DFT results

compound	space group	system	method	remark	E_form [eV per atom]
CaTlSn4	No. 71	-	DFT (r2SCAN)	-	-0.18
InAl3As3P	No. 38	-	PBEsol+D3	doubtful: it includes the strain energy of another functional's geometry	-0.39
Pd4In3Sn3	No. 13	-	r2SCAN+D3(BJ)	doubtful: it includes the strain energy of another functional's geometry	-0.43
Ti3In	No. 123	-	hybrid DFT (HSE06)	-	-0.10
CaSnBi2O8	No. 71	-	DFT (PBEsol)	-	-1.44
Zn4Be3Se3Te4	No. 160	-	vdW-DF2	doubtful: it includes the strain energy of another functional's geometry	-0.52
Hf5C4O	No. 71	-	DFT-LDA	-	-1.53
Li2MgSn	No. 216	-	DFT (r2SCAN)	-	-0.39
ZrSiSe4	I41/a	-	LAK	doubtful: it includes the strain energy of another functional's geometry	-0.68
HfFeAuSi2	I-4m2	-	DFT (PBEsol)	-	-0.42
BaAg2GeS3Se	P21	-	DFT (r2SCAN)	-	-0.92
Tl3Ga3Se4Te2	No. 8	-	PET-MAD-S 1.6+D3(BJ) (machine-learned potential)	-	-0.40
VFe	P4/nmm	-	PET-OMat-S (machine-learned potential)	-	-0.11
CaBiF6	No. 12	-	r2SCAN+D3(BJ)	-	-2.88
ordered Sr0.25Ca0.75Au	No. 156	-	LAK	doubtful: it includes the strain energy of another functional's geometry	-0.59
La3Cr2N6	No. 139	ferromagnetic configuration	DFT (PBEsol)	-	-1.20
VCrMo2C2N2	No. 164	-	DFT (PBEsol)	-	-0.49
KErS2	P63/mmc	-	DFT (r2SCAN)	doubtful: it includes the strain energy of another functional's geometry	-2.31
MgTl2P2	No. 194	-	PET-OMAD-S (machine-learned potential)	-	-0.04
BaBi2Ga2O7	No. 155	-	DFT (r2SCAN)	-	-1.94
In2B2N3As	No. 156	-	r2SCAN+rVV10	-	0.04
MgHg4S4Te	No. 119	-	DFT (r2SCAN)	-	-0.46
TiNbRh6Ga4	No. 65	-	r2SCAN+SOC	doubtful: it includes the strain energy of another functional's geometry	-0.72
TaNbV2Se6	No. 146	-	hybrid DFT (HSE06)	doubtful: it includes the strain energy of another functional's geometry	-0.95